Computed values

We ran PET-MAD (a learned potential) on a Ru (10-14) grain boundary with C at interstitial sites 1, 2 and 3 and found that its E_seg per defect is -0.925 eV, its grain boundary formation energy is -0.0524 J/m^2 and its excess volume per unit grain boundary area is 0.584 Å.
We ran BEEF-vdW (Quantum ESPRESSO, free layers: 2, k points: 12, layers: 4) on an oxygen adlayer on a Pt(111) slab strained by -1.3% and found that its E_ads(O) at 1/4 ML is -0.863 eV, its differential E_ad of O (θ from 1/4 to 1/2 ML) is -0.294 eV, its differential O adsorption energy from 1/2 to 1 ML is 0.829 eV and its surface-normal vibrational wavenumber of O at 1/4 ML is 450 1/cm.
We ran PET-MAD (a learned potential) on a (10-11) grain boundary in Ru with S for its roomy atom and found that its E_seg per defect is 0.0220 eV and its excess volume per unit grain boundary area is 1.14 Å.
When a Σ19(116) grain boundary in Cu with S in hole 1 and S for its roomy atom and its tight atom taken out is calculated with r2SCAN, the E_seg per defect is -0.767 eV, the excess volume per unit grain boundary area is 1.04 Å and the area-specific resistance (ASR) is 0.5908 fΩ m².
When O/Mo(1 ML)/Nb(110) is calculated with PET-MAD (a learned potential), the E_ads(O) at 1/4 ML is -5.32 eV, the differential E_ad of O (θ from 1/4 to 1/2 ML) is -4.90 eV, the differential O adsorption energy from 1/2 to 1 ML is -4.28 eV and the surface-normal vibrational wavenumber of O at 1/4 ML is 427 1/cm.
When O/Ru(1 ML)/Pt(111) is calculated with PET-MAD (a learned potential), the E_ads(O) at 1/4 ML is -4.22 eV, the differential E_ad of O (θ from 1/4 to 1/2 ML) is -3.57 eV, the differential O adsorption energy from 1/2 to 1 ML is -2.72 eV and the surface-normal vibrational wavenumber of O at 1/4 ML is 488 1/cm.
When B for Si in plane 2 (site 2, with 2 Ge and 2 Si as neighbours) at a contact of amorphous Ti0.50(Si,Ge)0.50 on Si0.5Ge0.5, sample 12 is calculated with PET-MAD (a learned potential, unrelaxed), the impurity segregation energy from the bulk is 0.289 eV.
We ran a tunnelling model on r²SCAN (VASP, unrelaxed) on Sb_Si in the film at the a-Ti0.50Si0.50/Si interface (sample 3, site 4, neighbors: 7 Ti, 3 Si) and found that its decimal logarithm of the specific contact resistivity in ohm cm² is -9.40.